crystal & symmetry & method & mean bond length at the Nb site for 6-fold coordination [angstrom] \\
\hline
WNb$_{3}$O$_{8}$ & C2/m, No. 12 & PBEsol & 2.048 \\